## Mo3Al (Pm-3n), randomly placed Mo atoms on Al sites, 6.2 per 100 lattice sites, or 25% of the Al sites
PBEsol results
ρ: 9.20 g/cc
volumetric strain with respect to the ideal crystal with an equal number of sites (error bar of at least 0.5 percentage points): 1.3 %

## Ni₂Si (Pnma, No. 62), Ni randomly substituted for Si, 3.1 defects per 100 lattice sites, i.e. 9% of the Si sublattice
PBEsol results
ρ: 7.77 g/cc
volumetric strain with respect to the ideal crystal with an equal number of sites (error bar of at least 0.5 percentage points): -0.2 %